tetragonal hafnium(IV) silicate (I41/amd), interstitial potassium atom; DFT-HSE06; distance from the K atom to its nearest neighbour, O (charge +1): 2.22 Å
C-type yttrium sesquioxide, potassium substituting for yttrium, on the 8a site with 6 O neighbours at a mean 2.28 Å; DD-RSH-CAM; distance from the K atom to its nearest neighbour, O (charge +2): 2.51 Å; displacement of the K atom from the lattice site (charge +2): 0.14 Å; distance from the K atom to its nearest neighbour, O (charge +1): 2.42 Å; displacement of the K atom from the lattice site (charge +1): 0.73 Å; distance from the K atom to its nearest neighbour, O (charge -1): 2.55 Å; displacement of the K atom from the lattice site (charge -1): 0.06 Å